DFT results

formula & symmetry & system & method & remark & result & measured \\
\hline
CsKTe & F$\bar{4}$3m & - & DFT-LDA & doubtful & hole mass (harmonic mean over directions) 1.743 m_e & - \\
ZnGeO2 & Cmc21 & - & rev-vdW-DF2 & - & hole mass (harmonic mean over directions) 0.724 m_e & - \\
LaYSc$_2$O$_6$ & P4/mmm & - & GGA-PBEsol & doubtful & hole mass (harmonic mean over directions) 0.701 m_e & - \\
LaYO$_3$ & P$\bar{3}$m1 & biaxial ε$_∥$ = -1.6%, (0001) plane & r2SCAN+D3(BJ) & - & hole mass (harmonic mean over directions) 6.301 m_e & - \\
SiO2 & Imma & +1.6% biaxial strain in the (100) plane & r²SCAN & doubtful & hole mass (harmonic mean over directions) 1.851 m_e & - \\
Li$_2$BiNbO$_6$ & R3 & biaxial ε$_∥$ = -2%, (10$\bar{1}$0) plane & GGA-PBE & doubtful & hole mass (harmonic mean over directions) 2.426 m_e & - \\
AsSbSTe$_2$ & - & isolated sheet, biaxial in-plane strain ε = +3% & GGA-PBEsol & - & hole mass (harmonic mean over directions) 0.500 m_e; energy relative to the unstrained cell 13.81 meV/atom; mean in-plane stress, positive in tension 2.518 N/m & - \\
Sc$_3$GaO$_6$ & R3 & under 10 GPa pressure & GGA-PBEsol & - & hole mass (harmonic mean over directions) 1.153 m_e & - \\
NbReS$_4$ & - & isolated sheet, biaxial in-plane strain ε = +2.4% & r²SCAN & - & hole mass (harmonic mean over directions) 1.354 m_e & - \\
Na2PdC2 & P-3m1 & - & WC & doubtful & hole mass (harmonic mean over directions) 0.756 m_e & - \\
ZrSSe & - & sheet, on the lattice of SnSSe & MS2 & - & hole mass (harmonic mean over directions) 0.237 m_e & - \\
La3Au3As4 & I-43d & - & GGA-PBEsol & doubtful & hole mass (harmonic mean over directions) 0.698 m_e & - \\
gamma-CuCl & - & - & GFN1-xTB (tight binding) & - & hole mass (harmonic mean over directions) 2.407 m_e & hole mass 1.8 m_e (single crystal) \\
HfTiO4 & Cm & -1% uniaxial strain along [010] & GGA-PBE & doubtful & hole mass (harmonic mean over directions) 4.111 m_e & - \\
Sr$_4$Nb$_2$O$_9$ & P$\bar{3}$m1 & - & SCAN & doubtful & hole mass (harmonic mean over directions) 1.887 m_e & - \\
MgCr$_2$O$_4$ & Cmc2$_1$ & uniaxially strained by +1% along [001], zero transverse strain & GGA-PBE & doubtful & hole mass (harmonic mean over directions) 8.695 m_e & - \\
Ba$_2$Ca$_3$As$_2$O$_2$ & I4/mmm & - & r²SCAN & - & hole mass (harmonic mean over directions) 0.903 m_e & - \\
ordered W$_{0.75}$Mo$_{0.25}$Se$_2$ & Imm2 & - & PBE+D3(BJ) & - & hole mass (harmonic mean over directions) 0.867 m_e & - \\
LuSc$_5$Ta$_2$O$_{14}$ & C2 & biaxial ε$_∥$ = +1.2%, (001) plane & GGA-PBEsol & - & hole mass (harmonic mean over directions) 1.775 m_e; energy relative to the unstrained cell 2.357 meV/atom; mean in-plane stress, positive in tension 3.046 GPa & - \\
BiSbS$_3$ & - & isolated sheet & GGA-PBE & - & hole mass (harmonic mean over directions) 1.234 m_e & - \\
ZrSnS$_4$ & I$\bar{4}$ & - & GGA-PBEsol & doubtful & hole mass (harmonic mean over directions) 1.016 m_e & - \\
Zr$_3$N$_2$O$_3$ & Cmc2$_1$ & - & GGA-PBEsol & - & hole mass (harmonic mean over directions) 1.785 m_e & - \\
CuAu-ordered Ga$_{0.5}$Al$_{0.5}$N & - & - & GGA-PBE & - & hole mass (harmonic mean over directions) 0.497 m_e & - \\
CdMgGa4O8 & F-43m & - & GGA-PBEsol & doubtful & hole mass (harmonic mean over directions) 3.594 m_e & - \\
27R-SiC & - & biaxial ε$_∥$ = -1%, (0001) plane & GGA-PBEsol & - & hole mass (harmonic mean over directions) 0.727 m_e; energy relative to the unstrained cell 3.999 meV/atom; mean in-plane stress, positive in tension -6.225 GPa & unstrained SiC (phase not stated): hole mass 1 m_e \\
tetragonal HfO$_2$ & - & - & GGA-PBE & doubtful & hole mass (harmonic mean over directions) 1.231 m_e & - \\
AlGa3O6 & Cm & +2% biaxial strain in the (010) plane & PBE+D3(BJ) & - & hole mass (harmonic mean over directions) 3.449 m_e & - \\
wurtzite GaN & P6$_3$mc & biaxial ε$_∥$ = -1.5%, (0001) plane & r2SCAN+D3(BJ)-ATM & - & hole mass (harmonic mean over directions) 0.481 m_e; energy relative to the unstrained cell 7.464 meV/atom; mean in-plane stress, positive in tension -7.221 GPa & unstrained GaN (hexagonal, P63mc): hole mass 0.6 m_e (298 K) \\
Cu2InAlO4 & Imm2 & +1% biaxial strain in the (100) plane & GGA-PBE & doubtful & hole mass (harmonic mean over directions) 3.611 m_e & - \\
CdBe$_4$Se$_5$ & I$\bar{4}$m2 & - & GGA-PBEsol & - & hole mass (harmonic mean over directions) 0.427 m_e & - \\
ordered CdS$_{0.5}$Se$_{0.5}$ & Pm & under uniaxial strain of -1.5% in the [100] direction & GGA-PBE & - & hole mass (harmonic mean over directions) 0.277 m_e & - \\
KH$_2$PO$_3$Te & Cm & under uniaxial strain of +2.4% in the [010] direction & SCAN & - & hole mass (harmonic mean over directions) 1.485 m_e; energy relative to the unstrained cell 1.192 meV/atom; uniaxial stress, positive in tension 1.081 GPa & - \\